Simulation summary

According to DFT (PBEsol), a Pb-on-In substitution (next to 1 As and 3 P) in trigonal In6SbAs2P3 (P31m) (doped with 16.7% lead) (remark: doubtful) has a net spin moment of the cell of 0.032 μB and a largest spin moment on one atom of 0.003 μB.

At the DFT (LDA) level, a neutral Ta monovacancy in trigonal K3Ta2NbO9 (P-3m1) (calculated in a cell of 30 atoms) shows a net spin moment of the cell of 5 μB and a largest spin moment on one atom of 0.955 μB.